formula; symmetry; case; functional; remark; surface formation energy [J/m²]
TlBaYSi3O9; P-1; (010) surface; r2SCAN; -; 0.32
In3SnO6; R3; (0001) surface; r2SCAN; -; 0.24
(011̄1) MgGa₂N₂ surface; P3m1; -; r2SCAN; may be polar; 1.32
(310) lead molybdenum oxide surface; I4₁/amd; -; r2SCAN; -; 0.29
(112̄1) YCuZn₄ surface; P6̄m2; -; PBEsol; -; 1.44
(213̄0) SrTa₄O₁₁ surface; P6₃22; -; r2SCAN; -; 1.24
ZnSn(BO3)2; R-3; (10-17) surface; r2SCAN; -; 0.96
(112̄0) SrPb₂Ge₂O₇ surface; R3̄c; -; r2SCAN; -; 0.63
(0001) Ge₂SbAsSe₂ surface; P3m1; -; r2SCAN+rVV10; -; 0.25
LaAgTi2O6; Pc; (110) surface; r2SCAN; -; 1.04
(011̄2) elemental sulfur surface; R3̄; -; r2SCAN+rVV10; -; 0.16
GeSiB5; C2; (201) surface; r2SCAN+rVV10; -; 2.62